Simulation summary

Formula & Space group & Theory & Remark & Average electron effective mass [m₀] \\
\hline
Ba3SrSbBr5 & Imm2 & DFT (PBEsol) & - & 0.43 \\
FeGa2 & Fddd & r2SCAN meta-GGA & - & 4.70 \\
CdBe2Zn2Se5 & R3m & r2SCAN meta-GGA & - & 0.16 \\
MgPb4S5 & Immm & r2SCAN meta-GGA & - & 0.24 \\
Cs4HgP2 & R-3m & DFT (PBEsol) & - & 0.30 \\
SnGe7Si4 & P3m1 & HISS & - & 0.11 \\
Cd2Zn3Te5 & I-4m2 & SOGGA & - & 0.08 \\
Ca4HgO5 & I4/m & OFR2 & - & 0.41 \\
CdGa2Se2 & R-3m & r2SCAN meta-GGA & doubtful & 0.15 \\
SnHg2ZnTe4 & P3m1 & r2SCAN meta-GGA & doubtful: the gap is so narrow that the bands may be inverted & 0.06 \\
Rb3HCl2 & P-3m1 & DFT-LDA & - & 0.45 \\
MgAlAsO & Pca21 & r2SCAN meta-GGA & - & 0.23 \\
Li2HfBr6 & R-3 & r2SCAN meta-GGA & doubtful & 2.27 \\
Ra2SO & Imm2 & HSE06 hybrid DFT & - & 0.27 \\
SrYAgSe3 & C2/m & r2SCAN meta-GGA & - & 0.42 \\
kesterite-type Li2CuPS4 & - & DFT-LDA & doubtful & 0.77 \\